Simulation summary

* rhombohedral FeF₃(101̄4) surface: r2SCAN+U surface formation energy 0.82 J/m2
* SnCu₂BaS₄ in No. 23: HSE06 calculated energy gap 1.96 eV [measured: SnCu2BaS4 (trigonal, P31): band gap = 1.88 eV]
* Dy₃Se₄(110) surface in No. 220: r2SCAN+rVV10 surface formation energy 0.75 J/m2
* ZrSrGe₂O₇ in No. 14: HSE06 calculated E_g (direct) 5.74 eV